Calculated properties

Q: What does PET-OMat-S (machine-learned potential) give for the (101) surface of Mg2Sc2Co (space group I4/mmm) (12.3 Å film)?
A: The surface energy is 1.1 J/m2.

Q: What does GGA-PBEsol give for the (11-20) surface plane of Br1 H1 S1 Sr1 (space group P63mc) (slab thickness = 9.3 Å)?
A: The surface energy is 0.3 J/m2.